DFT results

Q: What does DFT-PBEsol give for 3C-SiC [F-43m]?
A: The energy difference ΔE with respect to the P3m1 phase is 0.64 meV/atom.